atomic N/Cu(111), clean surface, coverage of 1.14 nm⁻² by r²SCAN+rVV10 => d_min(N_ads-Cu_surf) 1.82 Å